First-principles data

orthorhombic ordered PbZnS1.5Te0.5 [Amm2] by r2SCAN meta-GGA → electron band mass 0.44 mₑ